Simulation summary

compound & space group & case & theory & result \\
\hline
ZnSnF6 & R-3 & - & r²SCAN & theoretical band-gap energy 4.65 eV \\
Si: silicon with 1 B and 2 O added, and 2 Si removed, in charge state −1, structure 9dbece & - & - & PBEsol & total energy change from the initial state -1.29 eV \\
Si-doped AlGaN (30% Al, [Si] = 10^19.5 cm⁻³) grown at 1300 °C with Δμ(N) = −1 eV & - & - & r2SCAN (Freysoldt) & base-10 logarithm of the conduction-band electron density in cm⁻³ 19.50; log10 of the total cation vacancy concentration (free and bound) in cm⁻³ 15.46; donor supersaturation Δμ 0.0654 eV \\
LaCBr & C2/m & - & r2SCAN+rVV10 & magnetic moment per atom 0.00 μB/atom \\
BaGdSb & I4/mmm & - & PBE & magnetic moment per atom 2.62 μB/atom \\
ZrOsP & P-62m & (11-21) slab & RPBE & non-dissociative N2 adsorption energy with the RPBE functional -0.18 eV \\
Rb2AlBO4 & F-43m & - & r²SCAN & magnetic moment per atom 0.00 μB/atom \\
α-Zr2N2S & - & (01-12) slab & r2SCAN+rVV10 & surface energy per unit area 1.41 J m-2 \\